First-principles data

We ran r²SCAN on Ti substituting for Co at the coincidence interface of Si-terminated CoSi2(111) with Ta-terminated WC-type TaN(0001) (solute replacing Co, d = 1.2 Å from the interface plane, solute density 1/0.86 nm⁻², coincidence cell 7:12, twist 10.9°, ε(TaN) = -2.2%, -2.2%) (remark: not checked against measurements; an idealized interface, with no sites tried inside the TaN) and found that its segregation energy from its most stable form, off the lattice sites beside an empty Co site, in bulk CoSi2 (negative if bound) is 0.09 eV.